We ran VASP (PBE) on Ge in Si(001) at −3.5% strain under Cl at Δμ = −0.31 eV and found that its surface free energy γ_s is 0.689 J m-2, its chemical potential Δμ at clearing is -0.796 eV, its distance to the nearest phase transition is 0.49 eV and its energy change on segregation is -0.0415 eV.
We ran our DFT code (r²SCAN) on P impurity in the Ge(001) surface at Br chemical potential Δμ = −0.05 eV and found that its surface free energy γ_s is 0.260 J m-2, its chemical potential Δμ at clearing is -0.872 eV, its average of the surface stress is -0.142 N/m, its distance to the nearest phase transition is 0.78 eV and its energy change on segregation is -0.640 eV.